Computed values

Within HISS, a Se vacancy with added F near the interface of amorphous Al2O3 on monolayer WSe2 (1.6 Å into the monolayer WSe2 from interface 1) (remark: one site in one model; one charge is only metastable; includes a wider rearrangement of the stack; the same calculation in HSE06 missed its lab check) is found to have a transition level above valence band of monolayer WSe2 (0/-1) of -0.08 eV.